First-principles data

With PBEsol on HSE06 geometries, we obtain for a N–vacancy defect pair (N_O–V_In) in bixbyite In2O3 (Ia-3) (charge +1, spin 1/2, on the In site with 6 O at a mean 2.19 Å, about C1 symmetry, nucleus: In with 6 O at 2.15 to 2.33 Å, 3.49 Å from the atom with the most spin) (remark: this charge is never the stable one; the isotropic part lacks core polarization) an isotropic ¹¹⁵In hyperfine coupling a of 58.5 MHz and an axial ¹¹⁵In hyperfine coupling b (A∥ = a + 2b) of 2.03 MHz.